First-principles data

Formula; Symmetry; Method; Energy relative to the fluorite phase [meV per atom]
tetragonal HfO2; P42/nmc; r2SCAN meta-GGA; -33.41